Simulation summary

| compound | space group | case | functional | remark | result |
|---|---|---|---|---|---|
| F-43m phase of InAs with Ge-for-In substitution at 6.25% of the In positions (doping level 1.1×10²¹ cm⁻³) | - | periodic doping, neutral charge state, lattice vectors held at pristine r2SCAN+rVV10 values, SOC off | TASK on r²SCAN geometries | the same calculation in HSE06 missed its lab check | computed change in the band gap on doping (between the host-like band edges) -0.268 eV |
| α-Al2O3 | R-3c, #167 | complex of substitutional Ga on the Al site and the O self-interstitial, charge -2, atom: Al with 7 O at 1.83 to 2.36 Å, 1.9 Å from the defect | r²SCAN ΔSCF | such values missed their lab check, which had only other elements | core-level Al 2p binding-energy shift (relative to the perfect crystal) -0.59 eV; initial-state part of the Al 2p shift (relative to the perfect crystal) -0.54 eV; final-state (screening) part of the Al 2p shift (relative to the perfect crystal) -0.05 eV |
| InGaZnO4 | P2/m, #10 | complex of substitutional Al on the Ga site and F in an interstitial position, Ga and Zn ordered in rows, charge +2, spin 3/2, about C1 symmetry, nucleus: O with 1 Ga at 1.84 Å and 1 Al at 1.96 Å, 3.74 Å from the atom with the most spin | r²SCAN on HSE06 geometries | - | quadrupole coupling eQVzz/h of ¹⁷O -8.23 MHz; net spin on the atom (in its Voronoi cell) 0.562 electrons |
| a free-standing (001) film of 12 cation layers cut from polar orthorhombic (Pca21) ZrO2 | - | polar axis c, 1×2 cell, with 1 × (O²⁻ added on the positive face and O²⁻ taken off on the negative face) per 53 Å² cell | PBEsol on r²SCAN+rVV10 geometries | not checked against measurements | surface energy (mean of both faces) 1.78 J/m2; energy relative to the bulk monoclinic (P21/c) phase 298.9 meV per cation; energy of the crystal that it was cut from relative to the bulk monoclinic (P21/c) phase 52.3 meV per cation; vacuum level at the polarization's positive face minus that at its negative face -0.26 eV |
| gas-phase ion-pair formation e⁻ + Nb(NtBu)(NEt2)2 → Nb(NtBu)(NEt2)⁻ + NEt2⁺ (rearranged) + e⁻ | - | - | PBE0-D3(BJ)//ωB97X-D3(BJ) | not checked against measurements; a ground state's spin is unsure | thermochemical threshold energy at 0 K 8.34 eV |
| amorphous Ga-Zn oxide (Ga:Zn = 1:2) | - | O atom (bonded to 3 Ga; 2.86 Å from the defect) at an O vacancy (charge 0; the missing O was bonded to 2 Ga and 1 Zn; nearest metals Ga at 1.6 Å, Ga at 1.6 Å, Zn at 2.9 Å, Zn at 3.4 Å and Zn at 3.4 Å) | LAK on r²SCAN geometries | such values missed their lab check; a learned potential made the glass; includes a lasting rearrangement of the glass | quadrupole coupling C_Q of ¹⁷O 4.70 MHz |
| amorphous mixed oxide of indium, gallium and zinc in the atomic proportions 1:3:6 | - | Ga atom (bonded to 4 O at 1.79 to 1.89 Å), sample 2, generated by quenching, no defect introduced | HSE06 on r²SCAN geometries | such values missed their lab check; a learned potential made the glass | quadrupole coupling C_Q of ⁷¹Ga 21.2 MHz |
| adatom of S on free-standing pentagonal monolayer PdS2 | - | - | dielectric-dependent range-separated hybrid r²SCAN | such values missed their lab check | transition level above valence band (0/-1) 2.77 eV; transition level below conduction band (0/-1) -0.01 eV; transition level relative to the vacuum level (0/-1) -3.76 eV |
| bare Ru(0001) surface | - | Cl atom (bonded to 3 Ru of the surface; one of 3 alike) of reacted GeCl4 (split into ClGe (on Ru) and 3 × Cl (on Ru)), adsorbed at a surface density of 0.99 × 10¹⁴ per cm² | RPBE ΔSCF on r²SCAN+rVV10 geometries | not checked against measurements; other products may be lower | core-level Cl 2p3/2 binding-energy shift (relative to Cl bonded to Ge in gaseous GeCl4, after adding the adsorbate-free surface's work function) -2.68 eV |
| POCl3 adsorbed on hydroxylated α-cristobalite SiO2(101) with 4.9 single Si–OH groups per nm² | - | 0.61 intact molecules per nm² | HSE06-D3//r²SCAN+rVV10 | the same calculation in r2SCAN+rVV10 missed its lab check | adsorption energy (negative if bound) -0.78 eV |
| acetylacetone (enol) adsorbed on hydroxylated monoclinic HfO2(001), with 7.6 bridging OH per nm² | - | coverage 0.95 per nm², reacted: split into C5H7O2 (on Hf) and H (on O), 1 O-H bond opened | rev-vdW-DF2//r²SCAN+rVV10 | not checked against measurements; other products may be lower | reactive adsorption energy from the gas (negative if exothermic) -1.14 eV |
| sinoite (Si2N2O) | - | complex of substitutional Al on the Si site and a vacant N site, charge -1, spin 1/2, about C1 symmetry, nucleus: Si with 1 O at 1.63 Å and 3 N at 1.70 to 1.72 Å, 5.81 Å from the atom with the most spin | DD-PBE0 on HSE06 geometries | - | net spin on the atom (in its Voronoi cell) 0.010 electrons |
| gas-phase reaction CoCl2(NHMe2) → CoCl2 + HNMe2 | - | - | a collision-limit estimate on ωB97M-V//PBE0-D3(BJ) | not checked against measurements | log10 of an upper bound on the high-pressure rate constant in s⁻¹ (200 °C) 4.0; log10 of an upper bound on the high-pressure rate constant in s⁻¹ (300 °C) 6.3; log10 of an upper bound on the high-pressure rate constant in s⁻¹ (400 °C) 8.0 |
| 4H-SiC(0001), with one OH on each top Si atom | - | surface O atom (bonded to Si, and to Mo of the adsorbate; level with the adsorbate-free surface's top heavy atom) beside the adsorbed product of the step O-H* + MoO2Cl2 → O-MoO2Cl* + HCl, coverage 1.02 per nm² | r²SCAN on r²SCAN+rVV10 geometries | an idealized termination; the product may have lower forms | Bader charge of O (ground state) -1.39 e; Bader charge of O (with the core hole, counting its charge) -0.84 e |
| rutile cell of 8 TiO2 formula units with 2 Ti replaced with Ga and 1 O atom removed | - | most stable arrangement found, (110)-oriented film, +2% in-plane biaxial strain, P1 symmetry, axes of the ideal rutile cell, a ≤ b, monodomain, clamped-cell response at 0 K | LDA | the same calculation in r2SCAN+rVV10 missed its lab check; for one orientation of the dopants; the cell is polar, so this may be a frozen ferroelectric's response; r2SCAN+rVV10 missed a lab check of how strain shifts anatase's soft mode; undoped rutile TiO2 comes out much too soft | polarization induced by 1 MV/cm (normal to the film, in the softer sense) 4.43 μC/cm²; energy density stored at 1 MV/cm (normal to the film, in the softer sense) 2.19 J/cm³ |
| pristine Cu(111) | - | reaction [C5H7O2]* + Hf(MeCp)2Me(OMe) → Me* + [C5H7O2]Hf(MeCp)2(OMe)* (Hf(MeCp)2Me(OMe) = methoxo(methyl)bis(methylcyclopentadienyl)hafnium) at a full inhibitor layer of acetylacetone (enol) (bound by Hacac → C5H7O2* + ½ H2; 2.7 per nm²), lateral cell area 1.48 nm², under 10 Pa of gas | transition-state theory on optB88-vdW//r²SCAN+rVV10 | not checked against measurements; a product has no bond to the surface, and might desorb; from a constrained structure, not a true saddle; the true top may be higher; with estimated vibrations | log10 of the reverse rate constant in s⁻¹ (250 °C) -5.4 |
| V_O + N near the interface of a-SiO2 on a-InGaZnO4 (model 2) | - | 1.3 Å deep in a-InGaZnO4, measured from interface 2 | HSE06 | one site in one model; this method missed its lab check | isotropic N-14 hyperfine coupling of the atom with the most spin (charge state +2) 36.0 MHz |
| c-Si | - | complex of a Zn substitutional and F in an interstitial position, charge -1, atom: Si with 3 Si at 2.31 to 2.34 Å, 1 Zn at 2.33 Å and 1 F at 2.94 Å, 2.3 Å from the defect | PBEsol ΔSCF on r²SCAN geometries | such values missed their lab check; one k-point can split like atoms by about 0.3 eV; the frozen core may make Si's shifts 10 to 20% too large | core-level Si 2p binding-energy shift (relative to the perfect crystal) -0.99 eV |
| amorphous In-Ga mixed oxide with a molar In-to-Ga ratio of 1:2 | - | O atom (neighbours Ga at 1.90 Å (which has 5 O), In at 2.04 Å (6 O), In at 2.07 Å (5 O); 3.62 Å from the defect) at an O vacancy (charge 0; the missing O was bonded to 1 In and 2 Ga; nearest metals Ga at 1.4 Å, Ga at 2.0 Å, In at 2.1 Å, Ga at 3.4 Å and Ga at 3.4 Å) | r2SCAN | not checked against measurements; a learned potential made the glass; with the core hole its sign may differ | initial-state O 1s binding-energy shift (relative to its element's mean in the defect-free film) -0.45 eV; initial-state O 1s binding-energy shift (relative to the same atom without the defect) -0.81 eV |
| amorphous In-Ga mixed oxide with a molar In-to-Ga ratio of 1:1 | - | O atom (neighbours Ga at 1.88 Å (which has 4 O), Ga at 1.93 Å (5 O), Ga at 1.98 Å (5 O)), sample 2, generated by quenching, no defect introduced | LAK ΔSCF on r²SCAN geometries | not checked against measurements; a learned potential made the glass | core-level O 1s binding-energy shift (relative to its element's mean in the defect-free film) 0.65 eV |
| gaseous GeMe3Cl | - | name: chlorotrimethylgermane | binary-encounter-Bethe (BEB) theory on Hartree-Fock orbitals with an ωB97M-V threshold | not checked against measurements | electron-impact ionization rate coefficient (Maxwellian electrons, kT = 2 eV) 3.1e-16 m³/s; electron-impact ionization rate coefficient (Maxwellian electrons, kT = 3 eV) 2.8e-15 m³/s; electron-impact ionization rate coefficient (Maxwellian electrons, kT = 5 eV) 1.9e-14 m³/s; electron-impact ionization rate coefficient (Maxwellian electrons, kT = 10 eV) 1.1e-13 m³/s |
| β-Ga2O3 (C2/m) with Ge on 1.67% of the Ga sites (6.3×10²⁰ cm⁻³) | - | periodic array of neutral dopants, site beside 4 O, at the undoped r2SCAN lattice, site symmetry m, no spin-orbit coupling | TASK on r²SCAN geometries | not checked against measurements; another form is close in energy, and other methods may prefer it | number of free electrons per dopant 1 |
| gas-phase reaction Al(CH3CH(CH3)O)(N(CH3)2)2 → AlH(N(CH3)2)2 + CH3C(CH3)O | - | - | r²SCAN-D4//PBE0-D3(BJ) | the same calculation in ωB97M-V missed its lab check on main-group barriers; the saddle lies below the separated products | activation enthalpy at 298 K (one step) 137.5 kJ/mol |
| amorphous SiCN:H with a hydrogen content of 39 at.% (simulation cell Si36N22C28H54) | - | reaction Si-C + NH3 → Si-NH2 + H-C of one molecule with one Si-C bond, for one representative 1.9 Å Si–C bond, attacked Si coordinated by 1 N and 3 C, leaving C by 1 H and 3 Si, at 104°, 110° and 121° to the breaking bond | r²SCAN+rVV10 | this method missed its lab check on reaction energies; the glass is a bond-switching model | reaction energy (from the free gas and the empty glass, negative if favourable) 1.72 eV |